DFT (LDA) gives Pt4Sb (I4/m, no. 87) a formation energy from the elements of -0.08 eV/atom.
r2SCAN+rVV10 gives FeCoPt2Ni4 (C222, no. 21) (remark: doubtful: it includes the strain energy of another functional's geometry) a formation energy from the elements of -0.15 eV/atom.
DFT-PBEsol predicts that ZrRhPdAu (Pmmm, no. 47) has a formation energy from the elements of -0.75 eV/atom.
DFT (LDA) gives Ba2NiHg (R3m, no. 160) a formation energy from the elements of -0.23 eV/atom.
SCAN+rVV10 gives Cs2RbInF6 (R-3, no. 148) a formation energy from the elements of -3.03 eV/atom.
mBEEF predicts that Ca2Cu2SiGe (P-6m2) (remark: doubtful: it relaxed to a cell whose proportions differ from the given one's by over 8%) has a formation energy from the elements of -0.41 eV/atom.
DFT-PBEsol gives In2GaAs3 (P3m1, no. 156) a formation energy from the elements of -0.21 eV/atom.
r2SCAN+rVV10 predicts that Ga4PAs2Sb (P-42m, no. 111) (remark: doubtful: it includes the strain energy of another functional's geometry) has a formation energy from the elements of -0.35 eV/atom.